DFT results

Task: estimate the PBEsol result for the neutral Ta vacancy in TaMo2CrN4 (P-6m2) (simulation box of 32 atoms).
Answer: mean outward NN displacement Δr around the defect 0.042 Å and maximum host-atom displacement Δr_max 0.111 Å

Q: What does PBEsol give for cubic NbC?
A: The cell length a is 4.451 Å, the calculated density is 7.901 g/cm³, the average distance from each atom to its closest neighbor is 2.226 Å and the average distance from Nb to its 6 nearest neighbors is 2.226 Å.
When NbC (Fm-3m) is measured, a = 4.47 Å (face centered cubic) and the density is 7780 kg/m³ (298 K).

Q: What does LDA+U give for ZrTiN2Cl2 (P2/m)?
A: The directional harmonic mean hole mass ⟨1/m_h*⟩⁻¹ is 0.907 m0.

Q: What does PBE0@PBE give for the In2AlP2Sb (100) surface (Imm2) (10.5 Å thick film)?
A: The conduction band minimum below the vacuum level is 3.67 eV.

Q: What does HSE06@PBE give for a sheet of Ga2SeS (P3m1) (2 layers)?
A: The conduction band minimum below the vacuum level is 3.46 eV.

Task: estimate the PBEsol result for a (111) film of Au (about 12 Å thick, with Ni for the outermost Au).
Answer: DOS within ~0.2 eV of E_F 1.550 states/eV per atom, near-E_F spin polarization -77.91 % and maximum local spin moment 0.746 μB

Task: estimate the MACE-MPA-0 (machine-learned potential) result for TaNbAsP (Imm2).
Answer: enthalpy of formation -0.74 eV/atom

Task: estimate the PBE result for Sn substituting for Hf in HfTi2N3 (P-3m1) (1 out of 4).
Answer: cell length a 3.112 Å, lattice constant c 7.530 Å, avg. dopant–NN distance (6 neighbors) 2.236 Å and relative variation of the volume per atom 1.758 %

Q: What does LDA give for a neutral Li interstitial in AlCl3 (C2/m) (under +2.4% of biaxial strain in the (001) plane, 32-atom cell, Cl-rich) (remark: doubtful: it includes the strain energy of another functional's geometry)?
A: The formation energy is 0.27 eV.

Q: What does r2SCAN+D3(BJ)-ATM give for a two-dimensional structure of Sn3Se2S4 (P-1) (1 layer thick) (remark: doubtful: it includes the strain energy of another functional's geometry)?
A: The enthalpy of formation is -0.48 eV/atom.

Task: estimate the PBEsol+D3(BJ) result for a two-dimensional structure of H2CdO2 (P-3m1) (number of layers: 4).
Answer: conduction band minimum below the vacuum level 2.45 eV

Q: What does PBE give for the (110) surface of PbGe (F-43m) (11.4 Å film) (remark: doubtful)?
A: The DOS within ~0.2 eV of E_F is 0.268 states/eV per atom.

Q: What does PBE+SOC give for Ru (Fm-3m)?
A: The DOS within ~0.2 eV of E_F is 1.022 states/eV per atom and the mean carrier speed at the Fermi energy is 7.066 10⁵ m/s.

Task: estimate the HSE06@PBE result for BaSeS (Cc).
Answer: calculated electronic band gap 1.99 eV

Task: estimate the PBE result for a neutral Hf vacancy in a sheet of HfZrPtS6 (36-atom cell).
Answer: conduction band minimum below the vacuum level 6.35 eV

Task: estimate the PBEsol result for the neutral Ru vacancy in B2 SiRu (32-atom host supercell, Si-rich regime).
Answer: formation energy 0.79 eV

Task: estimate the PBEsol result for S substituting for Se (site 7 of 7) in BaGa4Se7 (Pc) (1 out of 14).
Answer: cell length a 7.607 Å, lattice constant b 6.506 Å, lattice constant c 14.64 Å, avg. dopant–NN distance (3 neighbors) 2.370 Å and relative variation of the volume per atom -1.141 %

Q: What does r2SCAN give for MgCl2 (Pna21)?
A: The electron effective mass m* is 0.45 m0.

Task: estimate the PBE+U result for FeCo4ZnO8 (R3m).
Answer: DOS within ~0.4 eV of E_F 0.382 states/eV per atom, near-E_F spin polarization 25.19 % and maximum local spin moment 4.081 μB

Q: What does PBEsol give for a neutral In-on-Ga antisite in InGaO3 (R-3) (40-atom supercell, elemental reference states)?
A: The formation energy is 1.03 eV.

Q: What does LDA give for ScNbB2 (Pmc21)?
A: The DOS within ~0.4 eV of E_F is 0.544 states/eV per atom.

Task: estimate the SevenNet-l3i5 (machine-learned potential) result for the TaVN2 (100) surface (Imm2) (4.3 Å thick film).
Answer: surface energy σ 2.65 J/m^2

Task: estimate the PBEsol result for the 4H hexagonal Ag (0001) surface (4.7 Å thick film).
Answer: average distance from each atom to its closest neighbor 2.875 Å, extent of the slab's atomic coordinates along the surface normal 2.355 Å and shortest interatomic distance d_min 2.875 Å

Q: What does AM05 give for the Mg2Sn (10-10) surface (P-62m) (9.7 Å thick film)?
A: The DOS within ~0.2 eV of E_F is 0.421 states/eV per atom.